formula & space group & system & method & remark & spin density integrated over the atom's Voronoi cell [electrons] \\
\hline
diamond cubic silicon & Fd$\bar{3}$m, cubic & boron interstitial defect (B$_\text{i}$), charge 0, spin 1/2, about Cs symmetry, nucleus: Si with 4 Si at 2.33 to 2.36 Å, 3.26 Å from the atom with the most spin & PBEsol on HSE06 geometries & this charge is never the stable one & 0.113 \\